DFT results

otherwise clean GaP(110), reaction Cl* + H* → HCl(g) (recombinative desorption) at two bonded surface atoms (Ga-Cl and P-H), 1.25 nm² cell
functional: r2SCAN+rVV10
TS bond length of the new Cl-H bond: 1.57 Å
saddle-point distance R(P···H) of the bond broken in the reaction: 1.73 Å
saddle-point distance R(Ga···Cl) of the bond broken in the reaction: 2.46 Å
transition-state ν$_{imag}$ (lower bound): 705 cm-1